Calculations on an antiparallel bilayer of MoSe2 on WSe2 midway between AbA BaB and AbA CbC stacking (sites lettered from the bottom, anions in capitals, strained to a common lattice) with LDA (remark: not checked against measurements) yield a total energy minus that of the AbA BaB stacking sequence of 32.86 meV per unit cell, a vdW gap d_vdW (atomic plane to atomic plane) of 3.245 Å and a potential step (top vacuum minus bottom vacuum) of -37.7 mV.
With r2SCAN+rVV10, we obtain for the MoSSe-on-MoSe₂ bilayer in metal-over-metal AbA CbC stacking (S-Mo-Se, S facing MoSe₂) (stacking listed bottom to top, anions in uppercase, layers strained to a common in-plane lattice constant) (remark: not checked against measurements) a total energy minus that of the AbA BaB stacking sequence of 14.89 meV per unit cell, a vdW gap d_vdW (atomic plane to atomic plane) of 3.217 Å, a potential step (top vacuum minus bottom vacuum) of 630.0 mV, an in-plane rigid-layer mode frequency of 14.3 cm⁻¹, a layer-breathing phonon frequency with the layers treated as rigid of 28.4 cm⁻¹ and an interlayer charge transfer (electrons moved from the lower to the upper layer) of 3.21 ×10¹² cm⁻².
With optB86b-vdW, we obtain for a bilayer of MoSSe (S-Mo-Se from the bottom) on WSe2 in AbA CbC stacking (sites lettered from the bottom, anions in capitals, strained to a common lattice) (remark: not checked against measurements; sensitive to the choice of valence shells) a total energy minus that of the AbA BaB stacking sequence of 17.31 meV per unit cell and a vdW gap d_vdW (atomic plane to atomic plane) of 3.157 Å.
With LDA, we obtain for a bilayer of WSSe (S-W-Se from the bottom) in AbA AcA stacking (sites lettered from the bottom, anions in capitals) (remark: not checked against measurements) a total energy minus that of the AbA BaB stacking sequence of 69.58 meV per unit cell, a vdW gap d_vdW (atomic plane to atomic plane) of 3.686 Å and a potential step (top vacuum minus bottom vacuum) of 1345.2 mV.